DFT results

Compound & Case & Method & Remark & BE(Ru 3d5/2) relative to the Fermi edge with single-line experimental calibration [eV] & Ru 3d5/2 core-level shift with respect to the substrate line [eV] & Ru 3d5/2 initial-state shift vs. the substrate line [eV] & Ru 3d5/2 final-state shift vs. the substrate line [eV] \\
\hline
bare Ru(0001) surface & surface Ru atom (bonded to 9 Ru, and to Cl and Hf of the adsorbate; level with the adsorbate-free surface's top heavy atom) beside intact adsorbed HfCp2Cl2, coverage 0.99 per nm² & r2SCAN ΔSCF on r2SCAN+rVV10 geometries & its lab check passed, but had no case like this; partly dissociated, with a bond stretched by over 18% & 279.79 & -0.21 & -0.16 & -0.05 \\